First-principles data

Crystal	Symmetry	Case	Theory	Remark	Ionization potential [eV]
GeO2	Pna21	(010) surface plane, 10.8 Å film	r²SCAN+rVV10	-	8.14
BeS2Zn	Pna21	(100) surface plane, 6.2 Å film	DFT-LDA	-	6.49
Cl4LiTl	C2/m	free-standing 2D crystal, 2 layers	HSE06+D3	-	8.93
CsCl2	C2/m	(010) surface, 7.1 Å film	HLE16	-	6.51
BSe	-	Si-for-B substitution in a sheet, 1 in 32	HSE03	doubtful	3.12
InNiO3	R3c	(11-20) surface plane, 5.2 Å film	HSE06 hybrid DFT	-	7.45
Na2PtS2	Cmc21	(100) surface, 3.6 Å film	r2SCAN meta-GGA	-	4.14
CaCl3Rb	I4/mcm	(100) surface plane, 11.0 Å film	r2SCAN meta-GGA	-	7.32
BiSbSTe2	-	sheet	DFT (PBEsol)	-	5.16
YbBr2	Pbca	(010) surface, 13.5 Å film	DFT (PBEsol)	-	4.37
Al5As2P3	C2	(100) surface plane, 17.6 Å film	HSE06 hybrid DFT	-	5.51
MnNaO4Rb2	P21/m	(010) surface plane, 5.9 Å film	DFT (PBEsol)	-	2.95
BaCu2S2	Pnma	(001) surface, 5.1 Å film	r2SCAN meta-GGA	-	3.79
F6MoZn	C2/m	free-standing 2D crystal, 1 layer	rVV10	-	6.35
Cd2HgTe3	Pmn21	(010) surface plane, 13.8 Å film	sX-LDA	-	5.78
Hg2STe2Zn	P3m1	(11-20) surface plane, 4.4 Å film	TASK	-	5.52
AcHO2	P21/m	(100) surface plane, 8.7 Å film	DFT-LDA	-	4.72
cubic BaF2	-	(110) surface plane, 6.5 Å film	DFT (PBEsol)	-	6.24
CrPS4	C2/m	free-standing 2D crystal, 1 layer	r²SCAN+rVV10	-	6.13
AsPSr2Zn	Cmc21	(110) surface plane, 16.3 Å film	DFT (PBEsol)	-	2.74
Rb2N3I	P4/mbm	(100) surface, 9.3 Å film	DFT (PBEsol)	-	5.31
Ta3Zn2N	P4132	(001) surface, 5.2 Å film	r²SCAN+rVV10	-	3.97
Cd4ZnS4Se	Imm2	(010) surface, 6.1 Å film	r²SCAN+D3(BJ)	-	5.83
AuCl4K5	C2/m	(110) surface plane, 12.6 Å film	TASK	-	5.40
Br2Cd	-	free-standing 2D crystal	HSE12s	-	8.29
AlHSiSr	P3m1	(11-20) surface plane, 16.8 Å film	HSEsol	-	4.35
Cd5S4Se	I-4	(100) surface plane, 13.9 Å film	r²SCAN+rVV10	-	6.06
Cs2NiPo2	Immm	(010) surface plane, 4.2 Å film	HSE12	-	3.71
F3FeNa	Pnma	(100) surface plane, 8.5 Å film	HSE06 hybrid DFT	-	5.34
O2Si	-	(10-11) slab, about 14 Å thick	HISS	-	8.78
MoS3SeW	P2/m	free-standing 2D crystal, 2 layers	DFT-LDA	-	5.62
AgCl7Rb2	C2/m	(010) surface plane, 10.3 Å film	DFT-LDA	-	6.77